[transition-state theory on rev-vdW-DF2//r²SCAN+rVV10 (no better than guessing on published processes)] clean Cu(111) compared with amorphous SiO2 with an OH density of 4.1 nm⁻², initial uptake of HfCl4 after the inhibitor diethyl sulfide (100 Pa; a full layer wherever it stays), precursor supplied at 10 Pa (remark: this method missed its lab check on sticking probabilities; first steps on ideal surfaces, not a film's selectivity; one patch of a glass that a learned potential made; the limits are for a further step that takes 1 s or no time; the slab has a lower form; this approach missed its lab check on selectivity; uptake on Cu(111) is rough): log10 uptake-rate ratio, Cu(111) over SiO2, at 150 °C (lower bound) = -8.7, log10 uptake-rate ratio, Cu(111) over SiO2, at 250 °C (lower bound) = -9.8, log10 uptake-rate ratio, Cu(111) over SiO2, at 350 °C (lower bound) = -10.1, upper limit of the common logarithm of the uptake rate on Cu(111) divided by that on SiO2, 150 °C = 0.1, upper limit of the common logarithm of the uptake rate on Cu(111) divided by that on SiO2, 250 °C = 0.4, upper limit of the common logarithm of the uptake rate on Cu(111) divided by that on SiO2, 350 °C = 0.9